DFT results

| crystal | system | theory | remark | result |
|---|---|---|---|---|
| Pca2_1 HfO$_2$ (010) slab in vacuum (6 cation layers) | polar axis c, with 1 × (O replaced by NH) on each face per 26 Å² cell | one-shot HSE06 on r2SCAN+rVV10 orbitals and geometries | not checked against measurements; sensitive to the arrangement of H; the k-mesh can miss a band edge | average bulk-based EA of the two surfaces 1.50 eV |
| Pca2_1 ZrO$_2$ (011) slab in vacuum (6 cation layers) | polar axis c, 1×2 cell, with 1 × (O²⁻ added on the positive face and O²⁻ taken off on the negative face) per 76 Å² cell | HSE06 on r2SCAN+rVV10 geometries | not checked against measurements; the k-mesh can miss a band edge | E$_{vac}$ − E$_{CBM}$(bulk) at the positive polar face 1.56 eV; electron affinity of the P− face measured from the bulk E$_C$ 1.23 eV |
| unsupported (100) nanosheet comprising 6 cationic layers of antipolar Pbca-Hf$_{0.5}$Zr$_{0.5}$O$_2$ | indexed on a 10.0 × 5.2 × 5.1 Å cell, Hf and Zr in alternate planes, 2×1 cell, bare | r2SCAN+rVV10 | not checked against measurements; the k-mesh can miss a band edge | average bulk-based EA of the two surfaces 4.03 eV |
| unsupported orthorhombic TiO$_2$(100) film (α-PbO$_2$ type, Pbcn, 10 cation layers) | indexed on a 4.5 × 5.5 × 4.9 Å cell, bare | r2SCAN+rVV10 | not checked against measurements; the k-mesh can miss a band edge | average bulk-based EA of the two surfaces 5.10 eV |
| free-standing GeO$_2$(110) thin film (rutile, P42/mnm, 3 cation layers) | bare | HSE06 on r2SCAN+rVV10 geometries | not checked against measurements; the k-mesh can miss a band edge | average bulk-based EA of the two surfaces 5.69 eV |
| free-standing SnO$_2$(001) thin film (rutile, P42/mnm, 10 cation layers) | bare | one-shot HSE06 on r2SCAN+rVV10 orbitals and geometries | not checked against measurements; a one-shot gap may be too wide; the k-mesh can miss a band edge | χ (mean of both faces) 5.23 eV; calculated VBM–CBM gap (counting any surface states) 2.32 eV |